Calculated properties

[PBEsol ΔSCF on HSE06 geometries] Al2SiO5 on GaN(0001), Ga atom (bonded to 1 H at 1.78 Å and 4 N at 1.97 to 2.02 Å; bonded to the added H; 4.2 Å into the GaN from the interface at the N face (000-1) of GaN) at interstitial H (charge -1; 4.9 Å into the GaN from the interface at the N face (000-1) of GaN) in a stack (remark: atoms' shifts narrowly missed their lab check; one small model of the interface): Ga 2p CLS vs. the mean BE in the defect-free GaN interior = -0.65 eV, gallium 2p chemical shift excluding final-state screening, referred to the average photoemission line inside the GaN without the defect = -0.64 eV, ΔEB(Ga 2p), final-state component, referred to the average line inside the GaN in the defect-free structure = -0.01 eV
[HSE06 on r2SCAN geometries] a-In–Ga–Zn–O with cation ratio In:Ga:Zn = 1:2:1, O atom (bonded to 3 Ga; 2.72 Å from the defect) at an O vacancy holding two H (charge 0; as two H on metals; the missing O was bonded to 2 Ga and 1 Zn; nearest metals Ga at 1.7 Å, Zn at 2.6 Å, Ga at 2.6 Å, Ga at 3.1 Å and Ga at 3.1 Å) (remark: such values missed their lab check; a learned potential made the glass; includes a lasting rearrangement of the glass): electric quadrupole coupling constant C_Q of the O-17 nucleus = 5.95 MHz
[harmonic transition-state theory on optB88-vdW//rev-vdW-DF2] the reaction CHC(C)NH2* → CHC(C)NH* + H* on Co/Si-terminated CoSi2(110) (remark: the same calculation in rev-vdW-DF2 missed its lab check on barriers): log₁₀ of the forward rate constant kf (s⁻¹) at 200 °C = 4.4, log₁₀ of the forward rate constant kf (s⁻¹) at 300 °C = 5.7, log₁₀ of the forward rate constant kf (s⁻¹) at 400 °C = 6.7, 300 °C reverse rate constant per site at unit coverages, log10(k/s⁻¹) = 2.1
[DFT (r2SCAN)] Ni at the Rh/TaN coincidence phase boundary, (111) plane of Rh against the N-terminated (0001) plane of WC-type TaN, solute coverage 1 atom per 1.00 nm², 16:13 coincidence cell, 13.9° rotation, TaN strained 1.5% and 1.5% (remark: not checked against measurements; an idealized interface, with no sites tried inside the TaN; the host has moments that may be an artifact; the fracture surfaces are metastable): surface segregation energy, substitutional solute in bulk Rh to the TaN fracture surface, negative if bound = -0.08 eV
[B3LYP-D4/C-PCM with no outer waters] [VO(C6H4O2)(H2O)3](aq), distorted octahedral, doublet, ligand bound by 2 phenolic O; ligand, in any protonation state: catecholate: V–O(phenolic) bond length = 1.926 Å, bond distance between vanadium and the oxo oxygen = 1.608 Å, shortest V–Ow bond distance = 2.111 Å, maximum V–O distance to coordinated water = 2.403 Å
[r2SCAN+rVV10 + harmonic transition-state theory on rescaled r2SCAN geometries and vibrations] MoN (molybdenum nitride) (Pnma, #62), interstitial boron diffusion, B replacing N at rest, the N atom expelled, D along [100] (slowest direction) (remark: not checked against measurements; most of the impurity would be trapped at vacancies, so a measured diffusivity would be lower): log10 of the diffusion coefficient in m²/s at 100 °C = -34.9, log10 of the diffusion coefficient in m²/s at 400 °C = -22.3, log10 of the diffusion coefficient in m²/s at 800 °C = -16.5, apparent activation energy of the diffusion coefficient at 400 °C = 2.08 eV, log₁₀[D₀/(m² s⁻¹)] at 400 °C = -6.8
[optB88-vdW//rev-vdW-DF2] dissociation of SiBr3Cl* into SiBr2Cl* and Br* on Si-terminated hexagonal MoSi2(10-11) (remark: the same calculation in rev-vdW-DF2 missed its lab check; the surface itself rearranges): activation barrier relative to the adsorbed reactant = 0.57 eV, energy of the activated complex relative to the reactant in the gas phase = -0.07 eV
[DFT (PBEsol)] pristine Mo(110) slab, band of the antisymmetric deformation of CH3 bonded to Si (2 modes per cell) at the reacting site before the step F* + SiMe3* → SiMe3F (earlier: SiMe3F dissociates at its bond to F), cell area 1.1 nm² (remark: not checked against measurements): infrared intensity per cell for polarization perpendicular to the surface = 0.7 km/mol
[RPBE on rescaled r2SCAN geometries] RhSi (rhodium silicide) (Pnma, #62), freestanding 0.46-nm-thick (010)-oriented thin film, 3-layer slab (remark: functionals differ widely on its moments): density of states at the Fermi level = 0.851 states/(eV atom)
[HISS + transition-state theory with a kT/h prefactor] near-interface Ge dangling-bond defect backed by one Ge and two Si at SiO2 on relaxed Si0.5Ge0.5(001), 0.9 Å into the Si0.5Ge0.5 from interface 1, total charge 0, reaction: Ge• + H2S → Ge-SH + H (remark: one path at one site in one model; the released atom ends up bonded, not free; r2SCAN's zero-point terms may not suit the hybrids; not checked against measurements): log₁₀ of the forward reaction rate (s⁻¹) including zero-point energy at 125 °C = 2.2, log₁₀ of the forward reaction rate (s⁻¹) including zero-point energy at 400 °C = 6.8, log10(k_rev/s⁻¹) with zero-point energy correction at 125 °C = 6.4, log10(k_rev/s⁻¹) with zero-point energy correction at 400 °C = 9.3
[DD-r2SCAN] 4H-SiC (P63mc), C on Si's site next to a vacancy of Si, on the hexagonal site of Si and the quasi-cubic site of Si, net spin 3 μB at charge -1 and 2 μB at charge -2 (remark: the spin is unsure; the carrier changes its orbital on the way; such barriers missed their lab check, and real ones can be far lower): Marcus-theory energy barrier to electron capture, initial charge -1 = 0.27 eV
[harmonic transition-state theory on optB88-vdW//rev-vdW-DF2] reaction RuCp2* → Ru(Cp)* + (Cp)* on Al-terminated RuAl(100) precovered with 22.3 Ru per nm², surface cell area 1.61 nm² (remark: the same calculation in rev-vdW-DF2 missed its lab check on clean surfaces' barriers; an adsorbate's ring lies on the surface, and has nearly left its metal; it may split as it lands; the program warned about an electronic state; the search may have missed a lower arrangement of the layer; may be too fast, as any rise to the separated fragments isn't counted): log₁₀ of the forward rate constant kf (s⁻¹) at 200 °C = 12.0, log₁₀ of the forward rate constant kf (s⁻¹) at 300 °C = 12.1, log₁₀ of the forward rate constant kf (s⁻¹) at 400 °C = 12.2
[RPBE on r2SCAN geometries] Ta2N (tantalum nitride) (P-31m, #162), germanium dopant on a tantalum site (Ge_Ta), element-rich limits at μi = μi(pure element) or where a vacancy formation energy reaches zero, other compounds neglected (remark: not checked against measurements): heat of solution of bulk germanium at the Ta-rich limit = 3.11 eV, heat of solution of bulk germanium at the N-rich limit = 1.94 eV
[hybrid DFT (HSE06)] wurtzite AlN, lithium dopant on an aluminum site (Li_Al), charge 0, spin 1, about Cs symmetry, nucleus: N with 3 Al at 1.83 to 1.86 Å and 1 Li at 1.90 Å, 3.32 Å from the atom with the most spin, mean of 2 alike: ¹⁴N isotropic hyperfine coupling constant = 2.73 MHz, ¹⁴N anisotropic hyperfine constant b (A∥ = a + 2b) = 1.93 MHz, ¹⁴N quadrupole coupling constant e²qQ/h = -0.56 MHz, EFG asymmetry parameter η = 0.58, integrated spin magnetization in the atom's Voronoi volume = 0.084 electrons, s-projected spin magnetization within the atom's PAW sphere = 0.003 electrons
[rev-vdW-DF2] pristine Ru(0001) slab, band of the antisymmetric Ru-O stretch of O bonded to three Ru (2 modes per cell) at the reacting site after the step OMe* → O* + CH3* (earlier: OMe is adsorbed alone), cell area 1.0 nm² (remark: such values missed their lab check in r2SCAN+rVV10; the product may have lower forms): intensity-weighted average harmonic wavenumber = 411 cm^-1
[RPBE] isolated Si adatom on Ag(110) (remark: not checked against measurements): ΔE_ads from the free atom (negative = exothermic) = -3.553 eV
[harmonic transition-state theory on rev-vdW-DF2] the reaction N2* → 2 N* on Ir(211) precovered with 9.1 NH per nm², 1.09 nm² cell (remark: this method missed its lab check on clean surfaces' barriers; the layer rearranges into a higher form than its reference, and a lower one may exist; the barrier may be too high, as the path starts above the reactants' lowest state): log₁₀ of the forward rate constant kf (s⁻¹) at 200 °C = -14.0, log₁₀ of the forward rate constant kf (s⁻¹) at 300 °C = -9.5, log₁₀ of the forward rate constant kf (s⁻¹) at 400 °C = -6.4
[harmonic transition-state theory on r2SCAN+rVV10//rev-vdW-DF2] reaction Al(N(CH3)2)(Me-amd)* → Al(N(CH3)2)* + Me-amd* on Al-terminated NiAl(100), Me-amd: N,N'-dimethylacetamidinate (remark: the same calculation in rev-vdW-DF2 missed its lab check on barriers): log₁₀ of the forward rate constant kf (s⁻¹) at 200 °C = 6.2, log₁₀ of the forward rate constant kf (s⁻¹) at 300 °C = 7.8, log₁₀ of the forward rate constant kf (s⁻¹) at 400 °C = 8.9, 300 °C reverse rate constant per site at unit coverages, log10(k/s⁻¹) = 6.1
[HSE06 on r2SCAN geometries] amorphous In-Ga mixed oxide with a molar In-to-Ga ratio of 2:1, In atom (bonded to 6 O; to 5 O without the defect; 3.56 Å from the defect) at an O vacancy (charge +2; the missing O was bonded to 4 In; nearest metals In at 2.1 Å, In at 2.2 Å, In at 2.4 Å, In at 2.7 Å and In at 3.2 Å) (remark: such values missed their lab check, which had only other elements; a learned potential made the glass): QCC C_Q for In-115 = -187 MHz
[r2SCAN+rVV10] initially bare Nb(110), after adsorbing 13.0 H per nm², reaction 1/2 H2(g) → H(surface), 0.92 nm² cell (remark: this method missed its lab check): coverage-averaged reaction energy, 0 → this coverage = -1.06 eV, ΔEr averaged over the coverage interval starting at 9.8 nm⁻² and ending at this coverage = -1.01 eV
[DFT (r2SCAN)] a-In–Ga–Zn–O with cation ratio In:Ga:Zn = 5:1:3, O atom (bonded to 2 In and 1 Zn; 3.59 Å from the defect) at an O vacancy holding two H (charge +2; as one H on metal and a hydroxyl; the missing O was bonded to 2 In and 2 Zn; nearest metals In at 1.9 Å, Zn at 2.1 Å, Zn at 2.2 Å, In at 2.6 Å and Zn at 3.7 Å) (remark: such values missed their lab check; a learned potential made the glass): electric quadrupole coupling constant C_Q of the O-17 nucleus = 4.64 MHz, EFG asymmetry parameter η = 0.34
[RPBE on r2SCAN geometries] pristine Si(100) in the p(2×2) asymmetric-dimer structure, one impact of a neutral 75 eV Ar atom, normal incidence, impact line 1.79 Å from a top Si atom and 0.84 Å from another Si atom 1.4 Å below the top, slab at 0 K, at peak force on the projectile (remark: not checked against measurements; one trajectory, not a mean): PE vs. resting slab + distant projectile = 21.83 eV
[binary-encounter-Bethe (BEB) theory on G0W0 levels//ωB97X-D3(BJ)] gaseous GaMe3(OMe2), name: (dimethyl ether)trimethylgallium (remark: not checked against measurements): electron kinetic energy at the ionisation cross-section peak (E_peak) = 75 eV
[binary-encounter-Bethe (BEB) theory on G0W0 levels//ωB97X-D3(BJ)] gaseous Si(tBu)Cl2, name: (tert-butyl)dichlorosilicon (remark: this method missed its lab check): peak electron-impact TICS = 21.7 Å²
[optB88-vdW//rev-vdW-DF2] reaction Sc(Me-amd)3* → Sc(Me-amd)2* + Me-amd* on Al/Sc-terminated Al3Sc(111) precovered with 2.0 Me-amd per nm², 2.03 nm² cell, Me-amd: N,N'-dimethylacetamidinate (remark: the same calculation in rev-vdW-DF2 missed its lab check on clean surfaces' barriers; the layer rearranges into a higher form than its reference, and a lower one may exist; any barrier to entering the layer is left out): energy of the activated complex relative to the reactant in the gas phase = -0.18 eV
[ωB97M-V/SMD//B3LYP-D4] H2O2/NH3 oxidation of the Ge-Ge bond in GeH(GeH3)(OH)-GeH3, a cluster model of germanium, in water, +3 explicit H2O, [preassociated etchant] = 1 M, one-step oxidation (remark: this method missed its lab check): electronic energy of the pre-reaction complex with respect to the separated reactants = -38.9 kJ/mol, electronic energy of the transition state relative to the separated reactants (2 Ge-O bonds form, Ge-Ge breaks, O-O breaks and H transfer) = 48.1 kJ/mol, E_elec(PC) rel. to isolated reactants = -411.0 kJ/mol
[RPBE-D3//r2SCAN+rVV10] Hf(NMe2)4 adsorbed on hydroxylated tetragonal SrTiO3(001), SrO-ended, with 3.3 OH that bridge two Sr and 3.3 lattice OH per nm², molecular adsorption, coverage 0.83 nm⁻² (remark: not checked against measurements; the real surface's reconstruction is left out; the surface is metastable, as it has a lower form; a bond of the surface opens): Ead (negative values indicate attraction to the surface) = -1.55 eV
[PBE0-D3(BJ)/SMD//B3LYP-D4] the aqueous cleavage of the Si-Si bond of Si(OH)3-SiH2SiH3 (a cluster model of silicon) by HF2⁻, 3 further explicit waters, etchant at 1 mol/L, associative path (remark: this method missed its lab check): Δ‡G at 25 °C (greatest increase from the reactants or any preceding local minimum) = 55.4 kJ/mol, log10 of the pseudo-first-order Eyring rate constant per bond in s⁻¹ at 25 °C and 1 mol/L etchant = 3.1
[ωB97M-V/SMD//B3LYP-D4] the fifth intermediate in the aqueous cleavage of the Si-N bond of Si(OH)2-NH in the ring Si(OH)2NH(SiH2NH) (a cluster model of silicon nitride) by water (helped by H3PO4), 3 further explicit waters, etchant at 1 mol/L, associative path; at this point: adduct: Wiberg bond order (WBO) of the silicon–nitrogen bond to the leaving group = 0.39, IAO partial charge of the central Si = 1.79 e, intrinsic atomic orbital (IAO) charge of the departing nitrogen = -0.95 e
[DFT (r2SCAN)] tetragonal (P42/nmc) phase of Hf0.5Zr0.5O2 doped with Zn on 3.12% of cation sites, with 1.56% of the O sites vacant for charge compensation, epitaxially strained to the (111) plane of the polar phase at +2% biaxial strain, in its own lowest-energy orientation, single Zr16Hf15ZnO63 SQS (remark: not checked against measurements; the tetragonal cell is distorted, and is tetragonal only on average): minimum pseudocubic lattice parameter = 5.099 Å, intermediate pseudocubic lattice parameter = 5.112 Å, longest pseudocubic axis = 5.238 Å
[RPBE] Al-substituting Ag at the [001] symmetric tilt Σ5 (310) grain boundary in CsCl-type RhAl, Γ = 1/0.84 atoms/nm² (remark: not checked against measurements): solute-induced change in the work of separation per solute atom in the Rice-Wang model, solute staying where cleavage leaves it (negative = embrittling) = -0.03 eV
[binary-encounter-Bethe (BEB) theory on Hartree-Fock orbitals with an ωB97M-V threshold] gaseous SnH2(OH), name: dihydrido(hydroxo)tin (remark: this method missed its lab check): peak electron-impact TICS = 6.44 Å²